Simulation summary

formula	symmetry	case	functional	remark	result
delafossite CuAlO2	R-3m	Ga substituting for Cu, 1 in 7	DFT-HSE06	-	calculated maximum gap around the Fermi energy 1.732 eV; calculated E_gap (HOMO-LUMO) 1.732 eV
orthorhombic NiGe (010)	-	6.9 Å film	vdW-DF-cx	doubtful: it includes the strain energy of another functional's geometry	surface energy σ 1.9 J/m²
Sc2HfIr2	P-3m1	neutral B interstitial, 45-atom cell, from the pure elements	PET-OMAD-S (machine-learned potential)	-	defect formation energy 1.0 eV
As3 Ga4 In2 Sb3	P31m	Cd_In center, 1 in 6	r2SCAN+rVV10	doubtful: it includes the strain energy of another functional's geometry	ΔE_sub 0.5 eV